Calculated properties

According to r²SCAN+rVV10, a free-standing (101) slab of polar orthorhombic (Pca21) ZrO2 with 8 cation layers (polar axis: c, adsorbed H2O: 5 per face, cell area: 37 Å²) (remark: not checked against measurements; it may have no barrier to the lower form; some molecules are loosely bound and turn easily; sensitive to the arrangement of H; only metastable) has a vacuum level offset ΔE_vac (positive polar face minus negative polar face) of -3.58 eV and an ionisation potential shift relative to the clean slab (measured from the bulk valence band maximum, averaged over the two faces) of -0.39 eV.
According to transition-state theory on r²SCAN+rVV10, the reaction Ru(tmm)(CO)3 → Ru(tmm)(CO)2* + CO (Ru(tmm)(CO)3 = tricarbonyl(trimethylenemethane)ruthenium) at a full inhibitor layer of butylphosphonic acid (bound by BuPO3H2 + H* → PC4H10O3* + H2; 5.1 per nm²), less one molecule per cell, on H-terminated Si(100)-(2×1), one H per surface dimer atom (1.18 nm² supercell, gas pressure 10 Pa) (remark: not checked against measurements; from a constrained structure, not a true saddle; the final products' energy is unknown; with estimated vibrations) has a log10 of net reaction events per site per second at 150 °C, disregarding competing reactions of -65.9, a log10 of net reaction events per site per second at 250 °C, disregarding competing reactions of -53.1 and a log10 of net reaction events per site per second at 350 °C, disregarding competing reactions of -44.5.
According to PBEsol on r²SCAN geometries, Ni impurity in tungsten monocarbide in P-6m2 (rich conditions defined by equilibrium with the elemental solids or by vacancy formation energies falling to zero, other intermetallic or compound phases disregarded) (remark: the same calculation in r2SCAN missed its lab check) has a Q (V_W mechanism, equilibrium, W-rich, from the most stable site) of 9.77 eV, an activation energy for C-vacancy-mediated diffusion at equilibrium under W-rich conditions, referenced to the most stable site of 5.81 eV, an activation energy for W-vacancy-mediated diffusion at equilibrium under C-rich conditions, referenced to the most stable site of 9.28 eV and a Q (V_C mechanism, equilibrium, C-rich, from the most stable site) of 7.29 eV.
According to r²SCAN, an O atom (bonded to 2 Ga and 1 Zn; 3.17 Å from the defect) at interstitial H (charge -1; as H on metal; nearest metals Zn at 1.6 Å, Zn at 1.8 Å, Ga at 2.8 Å, Ga at 3.0 Å and In at 3.1 Å) in non-crystalline InGaZnO4 formed by cooling at 3 kelvin per picosecond (remark: such values missed their lab check; a learned potential made the glass; usually not the lowest form at this charge) has a ¹⁷O QCC (C_Q) of -4.98 MHz and a quadrupolar asymmetry parameter η_Q of 0.68.
At the PBEsol ΔSCF on r²SCAN+rVV10 geometries level, a surface Ru atom (bonded to 6 Al and 4 Ru, and to Zn of the adsorbate; level with the adsorbate-free surface's top heavy atom; one of 2 alike) beside reacted ZnMe2 (split into CH3Zn (on Ru) and CH3 (on Al and Ru)) on clean RuAl(110) surface (surface coverage 1.00 nm⁻²) (remark: its lab check passed, but had no case like this; its calibration, in a metal, may not carry over; other products may be lower) shows a Ru 3d5/2 binding energy (referenced to the Fermi level, calibrated to one measured line) of 278.59 eV.
According to PBEsol on HSE06 geometries, a fluorine–vacancy defect pair (F(C)–Vac(Si)) in 4H-carborundum (4H polytype, charge +2, spin 3/2, on the hexagonal site of Si and the quasi-cubic site of C, about Cs symmetry, nucleus: Si with 4 C at 1.84 to 1.89 Å, 1.84 Å from the atom with the most spin) (remark: a state with opposed spins is lower; not HSE06's ground state) has a Voronoi atomic spin population ρ of 0.017 electrons.
According to scalar-relativistic CCSD(T), the isolated neutral Na–Hg diatomic system (lowest-energy state found, with respect to the isolated atoms) (remark: not checked against measurements) has a V(r = 0.5 Å) of 1336.4 eV, a V(r = 0.6 Å) of 746.8 eV, a V(r = 0.7 Å) of 442.4 eV, a V(r = 0.9 Å) of 176.6 eV, a V(r = 1 Å) of 115.8 eV and a V(r = 1.1 Å) of 76.56 eV.
According to r²SCAN, a magnesium dopant on a silicon site (Mg(Si)) in beta-trisilicon tetranitride in P63/m (most stable geometry for each charge state) (remark: not checked against measurements) has an Ω_rel at q = 0 of 9.8 Å³.
According to HSE06, missing O atom with N added, near the boundary of amorphous HfO2 on amorphous InGa3Zn2O8 (0.7 Å from interface 1 on the amorphous InGa3Zn2O8 side) (remark: one site in one model) has a net spin magnetic moment in charge state +2 of 1 μ_B, a d(N–O), shortest bond of the N atom, q = +2 of 1.319 angstrom, an IAO-based partial atomic charge on N at total charge +2 of -0.45 e and a Hirshfeld spin moment of the N atom carrying the most spin, charge state +2 of 0.60 μ_B.
At the transition-state theory on HSE06-D3(BJ)//r²SCAN+rVV10 level, the reaction C2H5O* + H2O → EtOH + OH* at a full inhibitor layer of ethanol (bound by EtOH + OH* → C2H5O* + H2O; 5.4 per nm²) on OH-terminated amorphous Al2O3 (7.2 OH nm⁻²) (1.11 nm² supercell, gas pressure 10 Pa) (remark: r2SCAN+rVV10 missed its lab check on layers' densities and losses; one patch of a glass that a learned potential made; the reference surface relaxed to a lower form; the slab has a lower form) shows an Arrhenius activation energy E_a with the adsorbed state as initial state, T = 250 °C of 0.76 eV, a log10 of the surface reaction rate constant relative to the adsorbed state, k in s⁻¹, T = 250 °C of 5.0, a common logarithm of the rate coefficient for the reverse process (per second) at 250 °C of 12.3 and a log10 of the reaction probability at 250 °C of -5.1.
According to r²SCAN on r²SCAN+rVV10 geometries, a surface O atom (bonded to H and Si, and to Hf of the adsorbate; level with the adsorbate-free surface's top heavy atom) beside the adsorbed product of the step O-HfCl3* + HCOOH → O-HfCl2(O2CH)* + HCl (earlier: HfCl4 binds at O-H and loses Cl as HCl) on hydroxylated α-cristobalite SiO2(101) (single silanols, 4.9 OH/nm²) (surface coverage 0.61 nm⁻²) (remark: the product may have lower forms) has a net Bader charge of the oxygen atom in the ground state of -1.46 e and an atoms-in-molecules (AIM) charge on O with the core vacancy present and its charge counted of -0.92 e.
At the r²SCAN level, boron solute at the Σ5 (210)[001] coincidence-site-lattice symmetric tilt boundary in bcc tungsten (X_W substitutional at the GB, distance to GB plane 1.1 Å, one X atom per 0.90 nm²) (remark: this method missed its lab check; the solute relaxes over 1 Å off that site) shows a segregation energy with respect to the interstitial solute in bulk W (negative if bound) of -4.20 eV.
According to TASK on r²SCAN+rVV10 geometries, a short-circuited Pt(001)/PbTiO3(001)/Pt(001) capacitor with a tetragonal P4mm film (ferroelectric thickness 17 cation layers, TiO2 terminal planes, -2% strain along both in-plane axes, fcc platinum contacts strained to match the film, ideally abrupt interfaces, one domain) (remark: the same calculation in HSE06 missed its lab check) has an electron barrier Φ_e at the interface with negative bound polarization charge of 1.50 eV, a conduction-band offset from the electrode Fermi level (P toward the interface) of 1.66 eV, a hole Schottky barrier height with polarization pointing away from the interface of 1.11 eV and a hole injection barrier at the electrode to which the polarization points of 0.95 eV.
At the rev-vdW-DF2 level, H* on Si-terminated tetragonal MoSi2(112) with additional Si preadsorbed at a coverage of 4.8 nm⁻² (1.24 nm² surface supercell) shows a shortest interfacial H–Si bond, adsorbate H to surface Si of 1.51 angstrom.
At the LAK on r²SCAN geometries level, a Ga atom (bonded to 5 O; to 6 O without the defect; 3.64 Å from the defect) at an O vacancy holding one H (charge -1; as H on metal; the missing O was bonded to 4 In; nearest metals In at 2.0 Å, In at 2.1 Å, In at 2.2 Å, In at 2.8 Å and Ga at 3.3 Å) in amorphous indium-gallium oxide (1:2 In:Ga) (remark: such values missed their lab check; a learned potential made the glass; metals trap two of the electrons, and in HSE06 such forms are almost never as stable as charge +1) shows a ⁷¹Ga quadrupole coupling constant (C_Q) of -29.9 MHz.
At the r²SCAN level, ruthenium monosilicide in Pm-3m (under uniaxial tension along [100], all other stress components relaxed) (remark: past the first instability in r2SCAN) shows a length of the most stretched Ru–Ru bond at 8.8% tensile strain of 3.168 angstrom, a length of the most stretched Ru–Ru bond at 10% tensile strain of 3.204 angstrom, a length of the most stretched Ru–Ru bond at 10.9% tensile strain of 3.231 angstrom, a length of the most stretched Ru–Ru bond at 12.5% tensile strain of 3.277 angstrom and a length of the most stretched Ru–Ru bond at 15% tensile strain of 3.350 angstrom.
According to r²SCAN, C on the Si site at the (011) twin boundary in MnP-type NiSi (0.66 nm² per solute atom) (remark: not checked against measurements) has a solute-induced change in the work of separation per solute atom in the Rice-Wang model, lowest-energy site on either fracture surface (negative = embrittling) of -0.71 eV, a segregation-induced change in ideal work of fracture per unit area, solute at its most stable site on either fracture surface of -0.17 J/m2 and an energy to transfer the solute from a substitutional site in bulk NiSi to its most stable site on either fracture surface of -1.06 eV.
According to r²SCAN-D4//rev-vdW-DF2, the sublimation 1/2 Zn2(C7H16NO)2(Et)2(s) → ZnC9H21NO(g) (C7H16NO has SMILES CN(C)CCC(C)(C)[O-]) (2 formula units per primitive cell of the P21/c molecular crystal) (remark: the same calculation in rev-vdW-DF2 missed its lab check on differences between like compounds) has a vibrationless sublimation energy Δ_subE at 0 K of 149.7 kJ mol⁻¹ and a molar enthalpy of sublimation at T = 298 K of 145.7 kJ mol⁻¹.
According to r²SCAN+rVV10, a free-standing HfO2 slab (parent phase: tetragonal P42/nmc, orientation: (001), cation layers: 6) (indexing cell 3.6 Å × 3.6 Å × 5.2 Å, O-to-NH substitution density of 2 per 25 Å² per side) (remark: not checked against measurements; it may have no barrier to the lower form; only metastable) has an average metal–NH bond length of surface μ_2-NH of 2.10 angstrom, an average Bader charge on surface NH groups coordinated to 2 metal atoms of -1.18 e, an average bond length of 4-fold coordinated surface O of 2.21 angstrom and a ⟨q_Bader⟩ of surface O_4c of -1.33 e.
According to HSE06+D3(BJ)//r²SCAN+rVV10, Sn2 cluster adsorbed on monolayer MoS2 (lowest-lying isomer found, unreacted with the support) (remark: the same calculation in r2SCAN+rVV10 missed its lab check) has a binding energy per atom relative to isolated adatoms (positive = bound) of 0.80 eV, a ΔE for detaching one adatom to infinite separation on the surface of 1.60 eV and a binding energy per atom relative to free atoms (positive = bound) of 2.16 eV.
At the scalar-relativistic r²SCAN level, the isolated neutral Ne–Nb diatomic system (μ < 0 if Nb is δ−, lowest-energy electronic solution found) shows a net electric dipole at a pair distance of 1.8 Å of -1.76 D, a net electric dipole at a pair distance of 2 Å of -1.40 D, a net electric dipole at a pair distance of 2.2 Å of -1.16 D, a net electric dipole at a pair distance of 2.4 Å of -0.96 D and a net electric dipole at a pair distance of 2.6 Å of -0.77 D.
At the r²SCAN level, an interstitial tantalum atom (Ta(i)) in zinc-blende Ge0.5Si0.5 (remark: the spin is unsure; a lower state may be missing) shows a number of unpaired electrons in the 0 charge state of 1, a number of unpaired electrons in the -1 charge state of 0.0 and a m_loc(Ta), q = 0, PAW-sphere projection of 0.30 μ_B.
According to HSE06 on r²SCAN+rVV10 geometries, Zr substituting for Nb at a (11-20)-oriented 180° domain wall in R3c LiNbO3 (Y wall, q = -1, defect at rhombohedral fractional coordinates (0, 0, 0) of the non-polar parent, wall area per defect 82 Å²) (remark: not checked against measurements) has a domain-wall motion barrier without the defect, for the same wall area of 0.219 eV.
At the PBEsol on r²SCAN+rVV10 geometries level, TiO2 in the rutile structure with Al on 2 of the Ti sites and 1 O site left vacant in 8 formula units (epitaxial (101) film at a biaxial strain of -2%, most stable of the arrangements tested, P1 structure, in the ideal rutile frame) (remark: not checked against measurements) shows a mean Z*_aa(O) of -2.61 e, an avg. O Born effective charge (BEC, bb component) of -2.58 e and an average Born effective charge of O along the c axis of -3.02 e.